Relaxed structures from a DFT study of these cases:
- methoxo(methyl)bis(methylcyclopentadienyl)hafnium adsorbed on amorphous Si3N4 with 4.3 F and 4.3 NH per nm²
- the reaction F* + Hf(MeCp)2Me(OMe) → OMe* + Hf(MeCp)2MeF (Hf(MeCp)2Me(OMe) = methoxo(methyl)bis(methylcyclopentadienyl)hafnium) on amorphous Si3N4 with 4.3 F and 4.3 NH per nm²
- the reaction N-H* + Hf(MeCp)2Me(OMe) → N-Hf(MeCp)2Me* + MeOH (Hf(MeCp)2Me(OMe) = methoxo(methyl)bis(methylcyclopentadienyl)hafnium) on amorphous Si3N4 with 4.3 F and 4.3 NH per nm²
- the reaction Hf(MeCp)2Me(OMe) → Hf(MeCp)2(OMe)* + Me* (opening one of the surface's Si-N bonds; Hf(MeCp)2Me(OMe) = methoxo(methyl)bis(methylcyclopentadienyl)hafnium) on amorphous Si3N4 with 4.3 F and 4.3 NH per nm²

They can include metastable forms and reference structures, such as a clean host or a free molecule. Learned potentials proposed many of the starting structures, and made any amorphous part.

A slab (C14F5H38HfN41OSi31), relaxed in r2SCAN+rVV10 with the first 39 atoms held:
131
Lattice="10.7284 0 0 0.5929 10.8538 0 0 0 32.5" pbc="T T F"
H 2.188 4.547 6
H 5.754 2.33 6.18
H 10.494 4.26 6.169
H 3.997 7.335 6.398
H 6.981 8.052 6.418
H 3.483 2.948 6.589
H 6.258 10.457 6.727
H 5.228 4.858 6.786
Si 1.007 4.578 6.898
H 1.956 8.568 7.009
H 10.335 1.802 7.178
N 3.734 6.919 7.282
Si 5.192 1.868 7.478
N 3.711 2.662 7.536
N 8.811 6.255 7.483
H 2.967 10.382 7.474
N 5.474 0.144 7.553
H 8.732 0.884 7.606
H 11.187 8.916 7.608
N 0.959 6.191 7.706
Si 7.428 7.49 7.714
N 8.138 0.096 7.828
Si 4.791 5.75 7.882
Si 2.231 7.385 7.867
N 10.335 8.554 8.019
N 1.193 3.546 8.276
Si 10.277 6.88 8.401
N 3.258 10.443 8.433
Si 10.619 2.415 8.501
N 6.178 6.616 8.522
Si 6.696 0.455 8.708
N 6.376 2.136 8.84
Si 2.89 3.427 8.774
Si 9.291 9.658 8.783
Si 8.696 4.95 8.914
N 7.897 8.588 8.904
N 9.094 3.269 8.985
N 3.942 4.813 9.137
N 2.371 7.853 9.543
Si 2.268 0.801 9.616
N 0.544 1.14 9.561
Si 3.482 9.264 9.641
Si 7.495 3.033 9.816
N 9.793 5.961 9.792
N 7.269 4.739 9.884
N 3.087 2.272 10.004
N 4.983 8.646 10.033
Si 6.643 8.917 10.04
Si 6.421 6.201 10.213
N 7.107 10.531 10.35
N 9.645 10.513 10.312
Si 3.924 5.098 10.828
N 3.427 10.571 10.809
Si 10.527 0.251 10.891
Si 1.95 7.078 11.106
N 7.06 7.579 11.074
N 5.007 6.295 11.235
N 2.298 5.344 11.292
N 7.785 2.449 11.421
Si 10.014 5.755 11.461
Si 8.432 10.323 11.519
Si 3.663 2.456 11.632
N 4.646 3.807 11.646
Si 4.688 7.946 11.638
N 0.957 9.677 11.621
N 11.095 7.054 11.748
N 10.49 4.106 11.817
N 3.023 8.013 12.122
N 4.751 1.268 12.222
Si 9.422 2.741 12.229
N 10.481 1.358 12.253
Si 1.42 4.234 12.329
Si 4.377 10.705 12.266
N 8.957 8.858 12.383
Si 6.468 1.745 12.487
N 8.706 6.023 12.54
Si 7.918 7.512 12.517
Si 10.642 8.566 12.463
N 2.21 2.706 12.568
H 4.993 4.105 12.552
N 5.272 9.27 12.628
N 7.389 0.387 12.892
Si 2.126 9.365 12.861
Si 1.271 1.393 13.203
H 8.618 5.397 13.33
N 2.933 10.844 13.315
H 5.43 9.086 13.614
F 6.311 2.769 13.699
F 8.983 3.046 13.731
F 1.369 4.898 13.785
H 7.968 10.743 13.769
F 7.044 7.565 13.851
N 0.877 8.782 13.886
H 3.07 6.448 14.03
F 0.799 1.779 14.666
H 1.009 8.131 14.663
C 3.784 6.51 14.833
H 4.449 4.399 15.087
C 4.493 5.431 15.403
H 3.69 8.667 15.42
H 10.552 4.717 15.625
C 4.111 7.68 15.563
H 2.396 3.225 15.983
H 9.896 7.264 16.034
O 1.204 7.16 16.347
H 10.134 3.24 16.47
C 5.256 5.937 16.483
C 10.46 4.272 16.616
C 5.038 7.332 16.578
C 10.654 7.545 16.777
C 2.253 3.739 16.922
H 10.618 8.632 16.904
H 6.681 8.618 16.981
H 5.916 5.366 17.12
Hf 2.751 6.167 17.059
H 9.68 4.801 17.164
C 1.026 4.303 17.36
C 5.766 8.275 17.474
H 10.381 7.08 17.731
H 5.166 9.153 17.712
H 4.232 3.539 17.934
C 3.211 3.889 17.961
H 6.055 7.798 18.41
H 3.071 8.584 18.436
C 1.258 4.856 18.637
C 2.999 7.555 18.805
C 2.602 4.596 19.013
H 0.529 5.386 19.233
H 2.108 7.5 19.44
H 3.862 7.382 19.456
H 3.068 4.894 19.939

A slab (C14F5H38HfN41OSi31), relaxed in r2SCAN+rVV10 with the first 39 atoms held:
131
Lattice="10.7284 0 0 0.5929 10.8538 0 0 0 32.5" pbc="T T F"
H 2.188 4.547 6
H 5.754 2.33 6.18
H 10.494 4.26 6.169
H 3.997 7.335 6.398
H 6.981 8.052 6.418
H 3.483 2.948 6.589
H 6.258 10.457 6.727
H 5.228 4.858 6.786
Si 1.007 4.578 6.898
H 1.956 8.568 7.009
H 10.335 1.802 7.178
N 3.734 6.919 7.282
Si 5.192 1.868 7.478
N 3.711 2.662 7.536
N 8.811 6.255 7.483
H 2.967 10.382 7.474
N 5.474 0.144 7.553
H 8.732 0.884 7.606
H 11.187 8.916 7.608
N 0.959 6.191 7.706
Si 7.428 7.49 7.714
N 8.138 0.096 7.828
Si 4.791 5.75 7.882
Si 2.231 7.385 7.867
N 10.335 8.554 8.019
N 1.193 3.546 8.276
Si 10.277 6.88 8.401
N 3.258 10.443 8.433
Si 10.619 2.415 8.501
N 6.178 6.616 8.522
Si 6.696 0.455 8.708
N 6.376 2.136 8.84
Si 2.89 3.427 8.774
Si 9.291 9.658 8.783
Si 8.696 4.95 8.914
N 7.897 8.588 8.904
N 9.094 3.269 8.985
N 3.942 4.813 9.137
N 2.371 7.853 9.543
Si 2.265 0.8 9.616
N 0.54 1.137 9.562
Si 3.483 9.263 9.636
Si 7.497 3.03 9.816
N 9.796 5.959 9.792
N 7.27 4.737 9.885
N 3.08 2.272 10.005
N 4.98 8.64 10.028
Si 6.639 8.917 10.035
Si 6.42 6.198 10.211
N 7.102 10.531 10.342
N 9.641 10.511 10.32
Si 3.921 5.102 10.827
N 3.424 10.566 10.806
Si 10.524 0.254 10.896
Si 1.954 7.077 11.113
N 7.062 7.576 11.063
N 5.008 6.296 11.239
N 2.295 5.345 11.285
N 7.793 2.44 11.418
Si 10.019 5.755 11.46
Si 8.419 10.332 11.524
Si 3.653 2.462 11.634
N 4.641 3.808 11.64
Si 4.689 7.949 11.638
N 0.959 9.682 11.629
N 11.095 7.06 11.749
N 10.496 4.112 11.832
N 3.028 8 12.148
N 4.744 1.275 12.219
Si 9.424 2.745 12.234
N 10.481 1.361 12.258
Si 1.428 4.249 12.349
Si 4.377 10.709 12.257
Si 10.633 8.572 12.45
N 8.949 8.859 12.384
Si 6.463 1.745 12.48
H 4.99 4.095 12.548
N 8.708 6.022 12.534
Si 7.917 7.508 12.503
N 2.207 2.716 12.577
N 5.282 9.28 12.608
N 7.36 0.38 12.898
Si 2.133 9.362 12.868
Si 1.271 1.4 13.209
H 8.634 5.403 13.331
N 2.929 10.849 13.306
H 5.475 9.137 13.595
F 6.318 2.804 13.665
F 8.98 3.05 13.734
F 1.397 4.94 13.79
F 7.017 7.535 13.824
H 7.795 10.703 13.751
N 0.863 8.789 13.888
H 0.977 8.092 14.61
F 0.798 1.767 14.676
H 4.041 1.191 15.144
H 8.785 0.258 15.263
H 5.018 8.101 15.259
H 8.99 8.476 15.312
H 4.131 9.649 15.346
H 7.709 1.591 15.709
H 5.036 2.525 15.729
C 4.653 8.884 15.93
O 7.492 10.548 15.912
C 8.008 0.57 15.968
C 4.198 1.877 15.981
H 3.296 2.491 16.056
H 6.768 6.756 16.2
H 9.855 7.208 16.194
C 9.342 8.169 16.298
H 3.891 8.408 16.559
H 10.074 8.908 16.624
H 8.454 0.585 16.97
C 7.027 7.317 17.084
Hf 6.282 9.747 17.245
C 4.452 1.145 17.256
C 8.214 8.054 17.266
H 3.242 10.718 17.468
C 3.6 0.189 17.863
H 6.432 1.92 17.891
C 5.587 1.277 18.088
C 6.236 7.43 18.259
H 5.27 6.974 18.417
C 8.13 8.674 18.539
H 8.886 9.312 18.976
C 4.795 10.592 19.059
C 5.444 0.409 19.195
C 6.925 8.254 19.164
H 4.384 9.865 19.742
H 6.147 0.294 20.006
H 6.591 8.538 20.15

A slab (C14F5H38HfN41OSi31), relaxed in r2SCAN+rVV10 with the first 39 atoms held:
131
Lattice="10.7284 0 0 0.5929 10.8538 0 0 0 32.5" pbc="T T F"
H 2.188 4.547 6
H 5.754 2.33 6.18
H 10.494 4.26 6.169
H 3.997 7.335 6.398
H 6.981 8.052 6.418
H 3.483 2.948 6.589
H 6.258 10.457 6.727
H 5.228 4.858 6.786
Si 1.007 4.578 6.898
H 1.956 8.568 7.009
H 10.335 1.802 7.178
N 3.734 6.919 7.282
Si 5.192 1.868 7.478
N 3.711 2.662 7.536
N 8.811 6.255 7.483
H 2.967 10.382 7.474
N 5.474 0.144 7.553
H 8.732 0.884 7.606
H 11.187 8.916 7.608
N 0.959 6.191 7.706
Si 7.428 7.49 7.714
N 8.138 0.096 7.828
Si 4.791 5.75 7.882
Si 2.231 7.385 7.867
N 10.335 8.554 8.019
N 1.193 3.546 8.276
Si 10.277 6.88 8.401
N 3.258 10.443 8.433
Si 10.619 2.415 8.501
N 6.178 6.616 8.522
Si 6.696 0.455 8.708
N 6.376 2.136 8.84
Si 2.89 3.427 8.774
Si 9.291 9.658 8.783
Si 8.696 4.95 8.914
N 7.897 8.588 8.904
N 9.094 3.269 8.985
N 3.942 4.813 9.137
N 2.371 7.853 9.543
Si 2.27 0.801 9.616
N 0.546 1.141 9.561
Si 3.48 9.264 9.639
Si 7.496 3.032 9.816
N 9.793 5.962 9.793
N 7.27 4.739 9.885
N 3.092 2.268 9.999
N 4.978 8.644 10.035
Si 6.638 8.916 10.037
Si 6.417 6.198 10.213
N 7.105 10.531 10.345
N 9.648 10.516 10.309
Si 3.927 5.092 10.829
N 3.426 10.569 10.809
Si 10.531 0.251 10.889
Si 1.954 7.073 11.112
N 7.053 7.578 11.069
N 5.004 6.294 11.239
N 2.299 5.34 11.288
N 7.79 2.444 11.417
Si 10.013 5.754 11.463
Si 8.429 10.328 11.509
Si 3.665 2.456 11.628
N 4.654 3.801 11.641
Si 4.682 7.945 11.641
N 0.97 9.673 11.607
N 10.489 4.106 11.82
N 11.096 7.053 11.751
N 4.75 1.267 12.222
Si 9.421 2.738 12.23
N 3.022 7.995 12.152
N 10.479 1.353 12.256
Si 1.421 4.236 12.329
Si 4.373 10.708 12.267
Si 10.635 8.574 12.434
N 8.956 8.859 12.358
Si 6.468 1.743 12.487
N 8.707 6.029 12.543
Si 7.922 7.517 12.502
N 2.203 2.706 12.55
H 4.965 4.086 12.568
N 5.266 9.272 12.626
N 7.384 0.378 12.884
Si 2.126 9.364 12.871
Si 1.271 1.396 13.199
H 8.584 5.384 13.313
N 2.927 10.847 13.315
H 5.459 9.114 13.608
F 6.343 2.761 13.694
F 8.989 3.046 13.733
F 1.377 4.91 13.784
F 7.051 7.602 13.841
H 7.99 10.751 13.77
N 0.833 8.826 13.876
H 3.908 5.487 14.055
F 0.817 1.806 14.664
H 0.927 8.196 14.659
C 4.395 4.891 14.814
H 2.997 3.186 15.102
H 2.611 7.145 15.12
H 6.196 6.112 15.315
C 3.905 3.696 15.378
C 5.6 5.23 15.488
H 4.191 7.754 15.6
H 10.976 6.284 15.659
C 3.248 7.349 15.986
C 4.795 3.317 16.416
H 1.076 3.793 16.409
C 5.866 4.244 16.458
H 2.773 8.128 16.591
C 10.978 6.583 16.709
H 7.916 3.78 16.829
H 0.519 7.638 16.783
H 4.708 2.435 17.035
Hf 3.708 5.464 17.148
H 9.953 6.483 17.081
C 1.438 4.356 17.257
C 7.054 4.198 17.357
C 1.169 5.721 17.507
H 7.318 5.199 17.702
H 6.867 3.577 18.234
C 2.228 3.853 18.324
H 2.578 2.838 18.428
O 4.962 6.281 18.38
C 1.818 6.065 18.721
C 2.45 4.91 19.234
H 1.827 7.049 19.17
H 5.555 7.913 19.46
C 5.209 6.884 19.608
H 3.042 4.855 20.135
H 5.991 6.342 20.153
H 4.311 6.918 20.239

A slab (C14F5H38HfN41OSi31), relaxed in r2SCAN+rVV10 with the first 39 atoms held:
131
Lattice="10.7284 0 0 0.5929 10.8538 0 0 0 32.5" pbc="T T F"
H 2.188 4.547 6
H 5.754 2.33 6.18
H 10.494 4.26 6.169
H 3.997 7.335 6.398
H 6.981 8.052 6.418
H 3.483 2.948 6.589
H 6.258 10.457 6.727
H 5.228 4.858 6.786
Si 1.007 4.578 6.898
H 1.956 8.568 7.009
H 10.335 1.802 7.178
N 3.734 6.919 7.282
Si 5.192 1.868 7.478
N 3.711 2.662 7.536
N 8.811 6.255 7.483
H 2.967 10.382 7.474
N 5.474 0.144 7.553
H 8.732 0.884 7.606
H 11.187 8.916 7.608
N 0.959 6.191 7.706
Si 7.428 7.49 7.714
N 8.138 0.096 7.828
Si 4.791 5.75 7.882
Si 2.231 7.385 7.867
N 10.335 8.554 8.019
N 1.193 3.546 8.276
Si 10.277 6.88 8.401
N 3.258 10.443 8.433
Si 10.619 2.415 8.501
N 6.178 6.616 8.522
Si 6.696 0.455 8.708
N 6.376 2.136 8.84
Si 2.89 3.427 8.774
Si 9.291 9.658 8.783
Si 8.696 4.95 8.914
N 7.897 8.588 8.904
N 9.094 3.269 8.985
N 3.942 4.813 9.137
N 2.371 7.853 9.543
Si 2.269 0.801 9.617
N 0.546 1.141 9.563
Si 3.481 9.265 9.639
Si 7.495 3.032 9.817
N 9.79 5.963 9.79
N 7.27 4.739 9.886
N 3.089 2.27 10.002
N 4.98 8.648 10.037
Si 6.641 8.917 10.037
Si 6.418 6.199 10.213
N 7.108 10.531 10.345
N 9.651 10.517 10.309
Si 3.929 5.09 10.83
N 3.421 10.567 10.811
Si 10.532 0.255 10.895
Si 1.956 7.068 11.108
N 7.055 7.579 11.071
N 5.005 6.295 11.238
N 2.299 5.336 11.286
N 7.784 2.442 11.419
Si 10.011 5.752 11.456
Si 8.434 10.332 11.511
Si 3.66 2.457 11.634
N 4.653 3.8 11.648
Si 4.685 7.947 11.641
N 0.964 9.68 11.629
N 11.096 7.05 11.74
N 10.482 4.101 11.803
N 3.022 7.99 12.149
N 4.744 1.263 12.22
Si 9.416 2.739 12.228
N 10.478 1.357 12.26
Si 1.411 4.233 12.32
Si 4.369 10.704 12.27
Si 10.641 8.564 12.436
N 8.965 8.862 12.357
Si 6.461 1.74 12.489
N 8.707 6.03 12.54
Si 7.929 7.523 12.5
N 2.2 2.711 12.56
H 4.951 4.092 12.578
N 5.261 9.267 12.638
N 7.385 0.38 12.888
Si 2.13 9.357 12.873
Si 1.27 1.399 13.209
H 8.611 5.398 13.323
N 2.922 10.844 13.317
H 5.354 9.091 13.636
F 6.322 2.751 13.703
F 8.983 3.057 13.729
F 1.32 4.931 13.761
F 7.077 7.619 13.847
H 7.944 10.725 13.758
N 0.858 8.768 13.884
H 3.705 5.629 13.992
H 0.974 8.05 14.586
F 0.808 1.798 14.671
C 4.187 5.052 14.768
H 6.236 5.938 14.855
H 3.614 7.941 14.945
C 5.519 5.232 15.239
H 2.574 3.692 15.464
C 3.585 4.053 15.556
H 5.268 8.044 15.567
C 4.216 7.962 15.861
H 1.007 5.606 16.109
C 5.745 4.343 16.304
H 3.95 8.871 16.41
H 7.684 3.481 16.494
C 4.531 3.647 16.533
H 1.582 8.147 16.81
C 7.028 4.165 17.041
C 1.474 5.929 17.028
Hf 3.978 6.047 17.061
H 7.553 5.115 17.154
H 4.376 2.891 17.289
C 1.781 7.26 17.392
H 6.862 3.749 18.035
H 1.835 4.009 18.1
C 1.919 5.085 18.074
O 5.366 6.415 18.345
C 2.408 7.253 18.663
H 3.406 9.153 18.763
C 2.487 5.903 19.079
C 2.883 8.451 19.416
C 5.983 6.616 19.571
H 6.84 5.942 19.692
H 6.349 7.646 19.65
H 2.043 8.987 19.865
H 2.935 5.558 20
H 3.564 8.169 20.219
H 5.291 6.437 20.405

A slab (C14F5H38HfN41OSi31), relaxed in r2SCAN+rVV10 with the first 39 atoms held:
131
Lattice="10.7284 0 0 0.5929 10.8538 0 0 0 32.5" pbc="T T F"
H 2.188 4.547 6
H 5.754 2.33 6.18
H 10.494 4.26 6.169
H 3.997 7.335 6.398
H 6.981 8.052 6.418
H 3.483 2.948 6.589
H 6.258 10.457 6.727
H 5.228 4.858 6.786
Si 1.007 4.578 6.898
H 1.956 8.568 7.009
H 10.335 1.802 7.178
N 3.734 6.919 7.282
Si 5.192 1.868 7.478
N 3.711 2.662 7.536
N 8.811 6.255 7.483
H 2.967 10.382 7.474
N 5.474 0.144 7.553
H 8.732 0.884 7.606
H 11.187 8.916 7.608
N 0.959 6.191 7.706
Si 7.428 7.49 7.714
N 8.138 0.096 7.828
Si 4.791 5.75 7.882
Si 2.231 7.385 7.867
N 10.335 8.554 8.019
N 1.193 3.546 8.276
Si 10.277 6.88 8.401
N 3.258 10.443 8.433
Si 10.619 2.415 8.501
N 6.178 6.616 8.522
Si 6.696 0.455 8.708
N 6.376 2.136 8.84
Si 2.89 3.427 8.774
Si 9.291 9.658 8.783
Si 8.696 4.95 8.914
N 7.897 8.588 8.904
N 9.094 3.269 8.985
N 3.942 4.813 9.137
N 2.371 7.853 9.543
Si 2.268 0.801 9.616
N 0.544 1.139 9.56
Si 3.482 9.264 9.641
Si 7.495 3.033 9.815
N 9.793 5.961 9.792
N 7.269 4.739 9.884
N 3.087 2.273 10.005
N 4.983 8.645 10.032
Si 6.643 8.917 10.04
Si 6.421 6.2 10.213
N 7.107 10.531 10.35
N 9.645 10.513 10.312
Si 3.924 5.099 10.828
N 3.427 10.571 10.809
Si 10.528 0.249 10.891
Si 1.95 7.079 11.107
N 7.061 7.578 11.073
N 5.007 6.296 11.234
N 2.298 5.344 11.292
N 7.785 2.449 11.42
Si 10.014 5.755 11.461
Si 8.432 10.324 11.519
Si 3.662 2.457 11.633
N 4.645 3.808 11.647
Si 4.688 7.946 11.638
N 0.958 9.675 11.619
N 11.095 7.054 11.749
N 10.49 4.105 11.817
N 3.023 8.013 12.125
N 4.751 1.269 12.221
Si 9.422 2.74 12.228
N 10.482 1.357 12.252
Si 1.42 4.235 12.331
Si 4.378 10.705 12.265
N 8.958 8.858 12.382
Si 6.468 1.746 12.487
N 8.705 6.021 12.539
Si 7.919 7.512 12.516
Si 10.641 8.566 12.463
N 2.21 2.708 12.57
H 4.991 4.106 12.553
N 5.275 9.271 12.623
N 7.388 0.387 12.891
Si 2.126 9.367 12.861
Si 1.271 1.392 13.204
H 8.629 5.404 13.337
N 2.934 10.845 13.314
H 5.441 9.088 13.608
F 6.31 2.77 13.698
F 8.982 3.042 13.73
F 1.368 4.903 13.785
H 7.971 10.746 13.77
F 7.048 7.568 13.851
N 0.874 8.788 13.886
H 3.097 6.432 14.048
F 0.796 1.775 14.666
H 1.007 8.168 14.687
C 3.83 6.51 14.832
H 4.472 4.4 15.144
H 3.791 8.689 15.345
C 4.542 5.441 15.42
C 4.203 7.701 15.508
H 10.487 5.497 15.765
H 2.297 3.4 15.91
H 10.278 3.755 15.89
H 10.464 8.696 16.446
C 10.444 4.662 16.47
C 5.337 5.97 16.463
C 5.147 7.373 16.511
O 1.379 7.462 16.483
H 6.854 8.592 16.845
C 2.166 3.901 16.856
H 9.584 4.815 17.124
H 6.001 5.409 17.105
Hf 2.848 6.284 17.084
C 10.975 8 17.121
C 0.975 4.548 17.27
C 5.917 8.336 17.348
H 10.265 7.217 17.414
H 5.363 9.26 17.513
H 4.096 3.533 17.917
C 3.104 3.959 17.922
H 0.536 8.554 18.02
H 6.169 7.916 18.322
C 1.207 5.052 18.57
H 3.417 8.594 18.567
C 3.271 7.555 18.883
C 2.514 4.68 18.978
H 0.502 5.624 19.157
H 4.139 7.275 19.487
H 2.404 7.537 19.552
H 2.971 4.917 19.925

A slab (C14F5H38HfN41OSi31), relaxed in r2SCAN+rVV10 with the first 39 atoms held:
131
Lattice="10.7284 0 0 0.5929 10.8538 0 0 0 32.5" pbc="T T F"
H 2.188 4.547 6
H 5.754 2.33 6.18
H 10.494 4.26 6.169
H 3.997 7.335 6.398
H 6.981 8.052 6.418
H 3.483 2.948 6.589
H 6.258 10.457 6.727
H 5.228 4.858 6.786
Si 1.007 4.578 6.898
H 1.956 8.568 7.009
H 10.335 1.802 7.178
N 3.734 6.919 7.282
Si 5.192 1.868 7.478
N 3.711 2.662 7.536
N 8.811 6.255 7.483
H 2.967 10.382 7.474
N 5.474 0.144 7.553
H 8.732 0.884 7.606
H 11.187 8.916 7.608
N 0.959 6.191 7.706
Si 7.428 7.49 7.714
N 8.138 0.096 7.828
Si 4.791 5.75 7.882
Si 2.231 7.385 7.867
N 10.335 8.554 8.019
N 1.193 3.546 8.276
Si 10.277 6.88 8.401
N 3.258 10.443 8.433
Si 10.619 2.415 8.501
N 6.178 6.616 8.522
Si 6.696 0.455 8.708
N 6.376 2.136 8.84
Si 2.89 3.427 8.774
Si 9.291 9.658 8.783
Si 8.696 4.95 8.914
N 7.897 8.588 8.904
N 9.094 3.269 8.985
N 3.942 4.813 9.137
N 2.371 7.853 9.543
Si 2.267 0.799 9.619
N 0.543 1.139 9.562
Si 3.483 9.264 9.639
Si 7.496 3.031 9.817
N 9.797 5.958 9.79
N 7.269 4.738 9.882
N 3.085 2.271 10.004
N 4.981 8.642 10.033
Si 6.641 8.915 10.037
Si 6.419 6.197 10.209
N 7.103 10.53 10.347
N 9.642 10.516 10.316
Si 3.923 5.097 10.828
N 3.427 10.567 10.812
Si 10.525 0.258 10.895
Si 1.952 7.073 11.108
N 7.064 7.573 11.059
N 5.007 6.295 11.235
N 2.297 5.342 11.29
N 7.788 2.449 11.422
Si 10.02 5.75 11.457
Si 8.424 10.336 11.522
Si 3.659 2.454 11.634
N 4.644 3.804 11.642
Si 4.683 7.945 11.638
N 0.958 9.68 11.621
N 11.094 7.058 11.744
N 10.497 4.106 11.822
N 3.02 8 12.14
N 4.749 1.267 12.223
Si 9.422 2.743 12.235
N 10.482 1.36 12.259
Si 1.426 4.239 12.343
Si 4.381 10.701 12.272
Si 10.631 8.572 12.441
N 8.949 8.861 12.376
Si 6.465 1.751 12.493
N 8.71 6.018 12.53
Si 7.923 7.506 12.495
N 2.21 2.709 12.573
H 4.991 4.09 12.551
N 5.27 9.261 12.628
N 7.388 0.397 12.898
Si 2.128 9.362 12.859
Si 1.273 1.396 13.213
H 8.64 5.403 13.329
N 2.929 10.84 13.316
H 5.434 9.094 13.618
F 6.305 2.796 13.687
F 8.98 3.058 13.733
F 1.377 4.923 13.789
F 7.037 7.535 13.821
H 7.872 10.733 13.761
N 0.856 8.792 13.881
H 5.061 5.839 14.107
H 3.37 6.366 14.212
H 0.952 8.112 14.621
F 0.807 1.771 14.677
C 4.265 6.142 14.8
H 6.969 9.59 15.139
H 7.076 5.616 15.217
H 5.489 10.59 15.206
H 4.039 5.288 15.449
O 4.662 7.252 15.543
C 6.217 10.028 15.804
H 2.665 9.815 15.865
H 2.057 6.969 16.123
H 8.358 7.949 16.241
C 7.082 5.294 16.257
H 6.244 4.612 16.402
H 7.999 4.723 16.423
H 6.734 10.761 16.432
C 3.047 9.57 16.845
Hf 5.271 8.349 17.011
C 7.728 7.669 17.072
C 7.019 6.456 17.19
C 1.89 7.263 17.16
H 3.68 0.509 17.326
H 0.839 7.549 17.267
C 2.785 8.386 17.572
C 3.902 10.393 17.618
H 2.051 6.379 17.779
C 7.48 8.458 18.229
C 6.278 6.523 18.398
H 7.89 9.436 18.425
H 5.63 5.745 18.777
C 3.517 8.468 18.781
C 4.19 9.72 18.819
C 6.599 7.74 19.056
H 3.525 7.715 19.557
H 4.816 10.084 19.619
H 6.214 8.063 20.01

A slab (CF4H21N41OSi31), relaxed in r2SCAN+rVV10 with the first 39 atoms held:
99
Lattice="10.7284 0 0 0.5929 10.8538 0 0 0 32.5" pbc="T T F"
H 2.188 4.547 6
H 5.754 2.33 6.18
H 10.494 4.26 6.169
H 3.997 7.335 6.398
H 6.981 8.052 6.418
H 3.483 2.948 6.589
H 6.258 10.457 6.727
H 5.228 4.858 6.786
Si 1.007 4.578 6.898
H 1.956 8.568 7.009
H 10.335 1.802 7.178
N 3.734 6.919 7.282
Si 5.192 1.868 7.478
N 3.711 2.662 7.536
N 8.811 6.255 7.483
H 2.967 10.382 7.474
N 5.474 0.144 7.553
H 8.732 0.884 7.606
H 11.187 8.916 7.608
N 0.959 6.191 7.706
Si 7.428 7.49 7.714
N 8.138 0.096 7.828
Si 4.791 5.75 7.882
Si 2.231 7.385 7.867
N 10.335 8.554 8.019
N 1.193 3.546 8.276
Si 10.277 6.88 8.401
N 3.258 10.443 8.433
Si 10.619 2.415 8.501
N 6.178 6.616 8.522
Si 6.696 0.455 8.708
N 6.376 2.136 8.84
Si 2.89 3.427 8.774
Si 9.291 9.658 8.783
Si 8.696 4.95 8.914
N 7.897 8.588 8.904
N 9.094 3.269 8.985
N 3.942 4.813 9.137
N 2.371 7.853 9.543
Si 2.266 0.799 9.617
N 0.542 1.139 9.562
Si 3.482 9.263 9.637
Si 7.494 3.033 9.816
N 9.795 5.959 9.792
N 7.269 4.74 9.883
N 3.088 2.268 10
N 4.98 8.642 10.029
Si 6.64 8.917 10.037
Si 6.42 6.199 10.211
N 7.106 10.531 10.348
N 9.646 10.509 10.314
Si 3.924 5.096 10.827
N 3.423 10.565 10.81
Si 10.524 0.26 10.897
Si 1.956 7.072 11.111
N 7.057 7.579 11.07
N 5.008 6.292 11.239
N 2.297 5.34 11.285
N 7.781 2.449 11.418
Si 10.019 5.753 11.461
Si 8.429 10.326 11.517
Si 3.657 2.455 11.63
N 4.647 3.802 11.638
Si 4.687 7.944 11.635
N 0.959 9.685 11.628
N 11.097 7.058 11.744
N 10.496 4.112 11.834
N 3.027 7.998 12.148
N 4.748 1.267 12.217
Si 9.419 2.747 12.238
N 10.469 1.362 12.255
Si 1.43 4.236 12.345
Si 4.371 10.708 12.267
Si 10.638 8.569 12.443
N 8.955 8.859 12.379
Si 6.463 1.747 12.482
H 4.993 4.089 12.547
N 8.708 6.024 12.536
Si 7.92 7.511 12.507
N 2.211 2.704 12.563
N 5.273 9.273 12.614
N 7.375 0.382 12.887
Si 2.13 9.366 12.865
Si 1.252 1.404 13.229
H 8.624 5.396 13.324
N 2.934 10.843 13.32
H 5.525 9.125 13.583
F 6.302 2.768 13.695
F 8.945 3.069 13.723
F 1.411 4.925 13.79
F 7.033 7.561 13.838
H 8.013 10.774 13.782
N 0.862 8.78 13.884
H 0.972 8.073 14.596
O 0.71 1.805 14.699
H 2.256 2.926 15.526
C 1.583 2.104 15.783
H 2.172 1.224 16.056
H 0.966 2.401 16.629
